DFT results

PET-MAD, anharmonic (SCPH), on a structure that the potential relaxed and DFT didn't gives Rb3LiBr4 [R-3c] (temperature: 300) a lowest static phonon frequency in the supercell at 300 K (SCPH, machine-learned potential) of 14 1/cm, a SCPH static frequency of the lowest cell-doubling phonon at 300 K with an MLIP of 25 1/cm, a static frequency of the lowest Γ-point optical phonon, if polar, at 300 K from SCPH with a machine-learned potential of 34 1/cm, a degree of anharmonicity at 300 K with zero-point vibrations included (SCPH, ML potential) of 0.38, a F_vib(300 K, SCPH, MLIP) of -76.0 meV/atom and a minimum T with no imaginary phonon modes (SCPH + MLIP) of 0.0 K.
PET-OMAD, anharmonic (SCPH), on a structure that the potential relaxed and DFT didn't gives Mg2CdCl6 [P42/mnm] (temperature: 300) a lowest static phonon frequency in the supercell at 300 K (SCPH, machine-learned potential) of 23 1/cm, a SCPH static frequency of the lowest cell-doubling phonon at 300 K with an MLIP of 32 1/cm, a degree of anharmonicity at 300 K with zero-point vibrations included (SCPH, ML potential) of 0.32, a F_vib(300 K, SCPH, MLIP) of -25.0 meV/atom, a minimum T with no imaginary phonon modes (SCPH + MLIP) of 0.0 K and a degree of anharmonicity σ at 300 K from SCPH with a machine-learning interatomic potential, neglecting zero-point vibrations of 0.32.